First-principles data

Within r2SCAN meta-GGA, ordered Ge₀.₁₂₅Si₀.₈₇₅ (space group P1, triclinic) is found to have a calculated largest energy gap near the Fermi level of 0.782 eV and a calculated E_LUMO − E_HOMO of 0.782 eV. Within GGA-PBEsol, a (010)-oriented surface of silicon(IV) oxide (SiO₂) (space group Pna2₁, orthorhombic) (10.6 Å film) is found to have an E_vac − E_CBM of 4.26 eV. Measurements on SiO2 (amorphous) find an electron affinity of 0.9 eV (298 K). A (100)-oriented surface of monoclinic gallium sesquioxide (6.0 Å film) was studied in r2SCAN meta-GGA, where its calculated min. direct gap equals 2.877 eV. Experiment gives bulk Ga2O3 (β, C2/m) a smallest direct gap of 4.9 eV (ARPES). Within GGA-PBEsol, a (010)-oriented surface of ordered Zr₀.₂₅Ti₀.₇₅N (space group C2/m, monoclinic) (6.1 Å film) is found to have an average nearest-neighbour interatomic distance of 2.007 angstrom, an extent of the slab's atomic coordinates along the surface normal of 4.572 angstrom and a minimum nearest-neighbour distance of 1.923 angstrom. A (010)-oriented surface of orthorhombic molybdenum nickel boride (6.7 Å film) was studied in DFT-LDA, where its surface energy equals 3.57 J/m2. BaPbN₂C₂S₂Cl₂ (space group Pm, monoclinic) was studied in DFT-LDA (remark: doubtful), where its hole conductivity effective mass (directional harmonic mean) equals 0.950 m_e. A two-dimensional crystal of titanium(IV) telluride (TiTe₂) was studied in rSCAN, where its WF equals 5.03 eV. A neutral Ga-on-Al antisite in GaAlO3 (space group R3c) (40-atom cell) was studied in GGA-PBEsol, where its average outward displacement of the defect's nearest neighbors equals 0.051 angstrom and its maximum host-atom displacement Δr_max equals 0.062 angstrom. Zr substituting for Hf in Hf3GeO8 (space group P-43m) (1 in 6) was studied in GGA-PBE, where its lattice constant a equals 5.067 angstrom, its mean distance between the dopant and its 8 nearest neighbours equals 2.233 angstrom and its volumetric strain based on volume per atom equals 0.404 %. The (001) surface of Na2LiNi3O6 (space group P-1) (12.4 Å film) was studied in GGA-PBE, where its WF equals 3.26 eV. ordered Al₀.₂₅In₀.₂₅Ga₀.₅P₀.₇₅As₀.₂₅ (space group Pm, monoclinic) was studied in PET-OMat-S (machine-learned potential), where its S-wave velocity of the polycrystalline material equals 3.095 km/s and its θD^el equals 360.6 K. Within GGA-PBE, a neutral As-on-In antisite defect in ordered In₀.₅Ga₀.₅As₀.₅Sb₀.₅ (space group R3m, rhombohedral) (28-atom cell, from the pure elements) is found to have an E_form of 1.49 eV. A (112̄0)-oriented surface of AgAuCd₂Sb₂ (space group R3m, rhombohedral) (4.7 Å film) was studied in MACE-MPA-0 (machine-learned potential), where its surface energy equals 0.34 J/m2. Within GGA-PBE, a neutral P-on-Nb antisite defect in niobium monophosphide (NbP) (space group I4₁md, tetragonal) (36-atom cell) is found to have an average outward displacement of the defect's nearest neighbors of 0.011 angstrom and a maximum host-atom displacement Δr_max of 0.060 angstrom. Within RPBE, Si substituting for C in a sheet of C (5.56% Si) (remark: doubtful) is found to have an E_vac − E_CBM of 3.95 eV. Ba2CaReS6 (space group I4/m) was studied in PET-OMat-S (machine-learned potential), where its ΔHf equals -1.24 eV per atom.